Calculated properties

r²SCAN gives Ba(O2)3 (space group C2/c) an average Bader volume of Ba of 24.6 Å^3 and an average Bader volume of O of 14.8 Å^3.

r²SCAN predicts that Sn$_3$IrRh$_2$Y$_3$ (space group P$\bar{6}$2m, No. 189) has a ⟨q$_{Bader}$⟩(Y) of 1.68 e, a ⟨q$_{Bader}$⟩(Rh) of -1.58 e, a ⟨q$_{Bader}$⟩(Ir) of -1.63 e and a ⟨q$_{Bader}$⟩(Sn) of -0.09 e.

r²SCAN gives Ca6Ni2Cu (space group Immm) an interband ε$_2$ averaged over 800–2500 nm of 35.

r²SCAN predicts that Pt$_7$Sr$_3$Si$_2$ (space group R$\bar{3}$m, No. 166) has a CIELAB lightness L* of 79, a color coordinate a* of 2, a b* value of 5 and a CIE 1976 a,b chroma of 5.

r²SCAN gives AlVTi$_2$ (space group Cmcm, No. 63) a shortest Ti–Al bond length of 2.72 Å and a shortest Ti–V bond length of 2.74 Å.

r²SCAN predicts that Ag$_3$PdCa$_4$ (space group P4/mmm, No. 123) has a mean atomic volume of 24.1 Å3/atom.

r²SCAN predicts that OsYB$_4$ (space group Pbam, No. 55) has an Im ε$_{inter}$ at ħω = 3 eV of 13 and an Im ε$_{inter}$ at ħω = 5 eV of 12.

r²SCAN gives Sn$_2$AlBa$_2$ (space group C2/m, No. 12) an optical dielectric constant (real part, 633 nm) of 7.7 and an imaginary part of the dielectric function at 633 nm of 15.

r²SCAN gives Al$_2$Pt$_9$Hf (space group P4/mmm, No. 123) an elastic modulus c$_{11}$ of 347 GPa, an elastic modulus c$_{12}$ of 198 GPa, an elastic modulus c$_{13}$ of 197 GPa, an elastic modulus c$_{33}$ of 348 GPa, an elastic modulus c$_{44}$ of 117 GPa and an elastic modulus c$_{66}$ of 116 GPa.

r²SCAN predicts that Sc4MoAl3 (space group I4/mmm) has a ΔE$_f$ of -0.38 eV per atom.

r²SCAN gives GaInMg$_2$Sc$_2$ (space group P$\bar{6}$m2, No. 187) an orbital-resolved DOS at E$_F$ for Sc 3d (eV⁻¹ per Sc atom) of 1.22, an orbital-resolved DOS at E$_F$ for In 5s (eV⁻¹ per In atom) of 0.007, an orbital-resolved DOS at E$_F$ for In 5p (eV⁻¹ per In atom) of 0.43, an orbital-resolved DOS at E$_F$ for Ga 4s (eV⁻¹ per Ga atom) of 0.007 and an orbital-resolved DOS at E$_F$ for Ga 4p (eV⁻¹ per Ga atom) of 0.50.

r²SCAN predicts that Ti$_3$AsN$_2$ (space group P6$_3$/mmc, No. 194) has an unscreened plasma frequency of 4.50 eV, a root-mean-square Fermi velocity of 3.92 ×10⁵ m/s, a product of resistivity and mean free path of 10.4 ×10⁻¹⁶ Ω m², an ω$_p$,min of 4.16 eV, a largest intraband plasma frequency of 5.12 eV and a product of resistivity and electron mean free path along the most favourable axis of 8.89 ×10⁻¹⁶ Ω m².

r²SCAN predicts that La2TiIr4Ge3 (space group P-4m2) has a shortest Ir–Ge bond length of 2.49 Å, a shortest Ti–Ir bond length of 2.56 Å and a shortest La–Ir bond length of 3.21 Å.

r2SCAN with spin–orbit coupling predicts that Sr$_2$CaP$_2$O$_8$ (space group R$\bar{3}$m, No. 166) has a spin splitting ΔE$_{VB}$ of 0.00 meV, a valence-band linear Rashba/Dresselhaus spin-splitting coefficient of 0.00 eV Å, a conduction-electron spin splitting of 0.00 meV and a spin-splitting coefficient α for conduction electrons of 0.00 eV Å.

r²SCAN gives Na2Ag2USe4 (space group C2/m) a ΔE$_{hull}$ of 20 meV atom⁻¹, a cohesive energy of 3.68 eV per atom and a calculated density of 6.03 g/cm³.

r²SCAN predicts that Pt$_4$Mg$_9$Sc$_{11}$ (space group Cmmm, No. 65) has a mean atomic volume of 21.5 Å3/atom.

r²SCAN gives ZnAg$_2$MgY$_4$ (space group R$\bar{3}$m, No. 166) an Y 4d electron count per atom (filled states) of 2.3, an Y 4d-band center vs. E$_F$ (occupied states) of -1.62 eV, an Ag 4d electron count per atom (filled states) of 9.7, an Ag 4d-band center vs. E$_F$ (occupied states) of -5.09 eV, a Zn 3d electron count per atom (filled states) of 9.9 and a Zn 3d-band center vs. E$_F$ (occupied states) of -7.25 eV.

r2SCAN+rVV10 gives C$_4$H$_{17}$N$_2$O$_{12}$P$_3$Zn$_2$ (space group Pc, No. 7) a calculated minimum direct band gap of 5.36 eV.

r²SCAN predicts that Sn$_3$GaAu (space group C2/c, No. 15) has a principal EFG component V$_{zz}$ at the Ga site of 4.72 ×10²¹ V/m², an asymmetry parameter η of the Ga EFG tensor of 0.23, a Ga NQCC (absolute value) of 19.5 MHz and a frequency of the uppermost Ga NQR line of 9.84 MHz.

r²SCAN gives Ga$_3$In$_3$Y$_2$ (space group Pmmm, No. 47) a B$_0$ of 66 GPa.

r²SCAN gives MoV$_2$Nb (space group Pmma, No. 51) a first-neighbor distance r(V–V) of 2.44 Å, a shortest Nb–Mo bond length of 2.70 Å and a shortest V–Mo bond length of 2.70 Å.

r²SCAN gives LiRbCN$_2$ (space group P2/c, No. 13) a ΔE$_{hull}$ of 47 meV atom⁻¹, a cohesive energy of 4.52 eV per atom and a calculated density of 2.98 g/cm³.

r²SCAN predicts that Nb$_3$YS$_6$ (space group P6$_3$/mcm, No. 193) has an elastic modulus c$_{11}$ of 190 GPa, an elastic modulus c$_{12}$ of 56.7 GPa, an elastic modulus c$_{13}$ of 46.3 GPa, an elastic modulus c$_{33}$ of 155 GPa and an elastic modulus c$_{44}$ of 49.9 GPa.

r²SCAN predicts that GaNi$_4$La$_2$Si (space group P$\bar{3}$m1, No. 164) has an orbital-resolved DOS at E$_F$ for La 5d (eV⁻¹ per La atom) of 0.76, an orbital-resolved DOS at E$_F$ for La 4f (eV⁻¹ per La atom) of 0.084, an orbital-resolved DOS at E$_F$ for Ni 3d (eV⁻¹ per Ni atom) of 0.56, an orbital-resolved DOS at E$_F$ for Ga 4s (eV⁻¹ per Ga atom) of 0.031, an orbital-resolved DOS at E$_F$ for Ga 4p (eV⁻¹ per Ga atom) of 0.65 and an orbital-resolved DOS at E$_F$ for Si 3p (eV⁻¹ per Si atom) of 0.48.